Calculated properties

Compound; System; Method; Remark; Result
a-InGaZnO4 functionalized with OH at 6.9 groups/nm²; "C atom (bonded to 3 H and N; one of 8 alike) of intact adsorbed Ti(NMe2)4, adsorbed at a surface density of 0.86 × 10¹⁴ per cm²"; PBEsol ΔSCF on r²SCAN+rVV10 geometries; "not checked against measurements; one small patch, and a learned potential made the glass; the surface is metastable, as it has a lower form"; core-level C 1s binding-energy shift (relative to C bonded to 3 H and N in gaseous Ti(NMe2)4, a mean over 8 such atoms) -0.41 eV
gaseous 1,3-butadiene; "C atom (bonded to H and 2 C; one of 2 alike), isolated, in vacuum"; CCSD(T) with a fixed core hole on r²SCAN+rVV10 geometries; -; core-level C 1s binding-energy shift (relative to C bonded to 4 H in gaseous CH4) 0.00 eV
nitrided SiO2 film on the polar 4H-SiC surfaces; "C atom (bonded to 1 O at 1.43 Å and 3 Si at 1.90 to 1.95 Å; 3.0 Å from the defect's centre; 0.8 Å into the 4H-SiC from the interface at the C face (000-1) of 4H-SiC) at interstitial H (charge +1; at the interface at the C face (000-1) of 4H-SiC) in a stack"; PBEsol ΔSCF on HSE06 geometries; "atoms' shifts narrowly missed their lab check; one small model of the interface"; "core-level C 1s binding-energy shift (relative to the mean line inside the 4H-SiC without the defect) 2.70 eV; initial-state part of the C 1s shift (relative to the mean line inside the 4H-SiC without the defect) 2.48 eV; final-state (screening) part of the C 1s shift (relative to the mean line inside the 4H-SiC without the defect) 0.22 eV"
hydroxylated α-Al2O3(0001) (15.3 bridging OH/nm²); "C atom (in a molecule with no bond to the surface; bonded to H and 2 C) of intact adsorbed 2,2,6,6-tetramethyl-3,5-heptanedione (enol), adsorbed at a surface density of 0.73 × 10¹⁴ per cm²"; PBEsol ΔSCF on r²SCAN+rVV10 geometries; not checked against measurements; core-level C 1s binding-energy shift (relative to C bonded to H and 2 C in gaseous Hthd) -0.38 eV
gaseous propene; C atom (bonded to 2 H and C), isolated, in vacuum; all-electron r²SCAN ΔSCF on r²SCAN+rVV10 geometries; -; core-level C 1s binding-energy shift (relative to C bonded to 4 H in gaseous CH4) -0.65 eV
beta-Si3N4 (0001) (clean surface); "C atom (in C3H7O; bonded to 3 H and C; one of 2 alike) of reacted AlMe2(OiPr) (split into Al (on N), 2 × CH3 (on Si) and C3H7O (on Si)), adsorbed at a surface density of 0.67 × 10¹⁴ per cm²"; HSE06 ΔSCF on r²SCAN+rVV10 geometries; "not checked against measurements; the surface is metastable, as it has a lower form; other products may be lower"; core-level C 1s binding-energy shift (relative to C bonded to 3 H and C in gaseous AlMe2(OiPr)) -0.47 eV
bare W(110); C atom (bonded to 3 C, and to W of the surface) of intact adsorbed (2,4-dimethylpentadienyl)(ethylcyclopentadienyl)ruthenium, coverage 0.88 per nm²; r²SCAN ΔSCF on r²SCAN+rVV10 geometries; "not checked against measurements; partly dissociated, with a bond stretched by over 18%"; "core-level C 1s binding-energy shift (relative to C bonded to 3 C and Ru in gaseous Ru(EtCp)(dmpd), 1.43, 1.43, 1.51 and 2.15 Å from its heavy neighbours, after adding the adsorbate-free surface's work function) -1.20 eV; initial-state part of the C 1s shift (relative to C bonded to 3 C and Ru in gaseous Ru(EtCp)(dmpd), 1.43, 1.43, 1.51 and 2.15 Å from its heavy neighbours, after adding the adsorbate-free surface's work function) 1.30 eV; final-state (screening) part of the C 1s shift (relative to C bonded to 3 C and Ru in gaseous Ru(EtCp)(dmpd), 1.43, 1.43, 1.51 and 2.15 Å from its heavy neighbours, after adding the adsorbate-free surface's work function) -2.50 eV"
a-Ta2O5 functionalized with OH at 4.7 groups/nm²; "C atom (in C6H15O3Ti; bonded to H, O and 2 C; one of 2 alike) of the adsorbed product of the step O-Ti(OiPr)3* + H2O → O-Ti(OH)(OiPr)2* + iPrOH (earlier: Ti(OiPr)4 binds at O-H and loses OiPr as iPrOH), adsorbed at a surface density of 0.79 × 10¹⁴ per cm²"; HSE06 ΔSCF on r²SCAN+rVV10 geometries; "not checked against measurements; one small patch, and a learned potential made the glass; the surface is metastable, as it has a lower form; the product may have lower forms"; core-level C 1s binding-energy shift (relative to C bonded to H, O and 2 C in gaseous Ti(OiPr)4) -0.95 eV